DFT results

F6 Mo1 V1 (R-3, no. 148) by r²SCAN+U and HSE06 => static permittivity 5.5
F2 Pd1 (P2<sub>1</sub>/c, no. 14) by r²SCAN and r²SCAN+rVV10 => static permittivity 6.0
Ba2 O7 V2 (P-1, no. 2) by DFT (r2SCAN) => static permittivity 10.2 [expt.: static permittivity = 7 (ceramic, microwave frequency)]
Ba1 Mg1 P2 Sr1 (Cmc2<sub>1</sub>, no. 36) by r²SCAN and r²SCAN+rVV10 => static permittivity 14.7
As2 O7 Sr1 Zn1 (P2<sub>1</sub>/c, no. 14) by DFT (r2SCAN) => static permittivity 8.4
LiNb3O8 (P21/c) by DFT (r2SCAN) => static permittivity 34.4 [expt.: static permittivity = 34]
Ga3AsTeSe2 (Cm) by r²SCAN and r²SCAN+rVV10 => static permittivity 12.2
Ca1 F6 Ge2 (C2/c, no. 15) by DFT (r2SCAN) => static permittivity 5.3
K2AgF4 (Cmce) by PBEsol+U => static permittivity 5.9
Ag3 Ga3 Se8 Si1 (P-4, no. 81) by r²SCAN and r²SCAN+rVV10 => static permittivity 9.7
Al1 O5 Ti2 (Cmcm, no. 63) by PBEsol+U => static permittivity 14.9
LaBiCu2O2S2 (P4mm) by DFT (r2SCAN) => static permittivity 37.0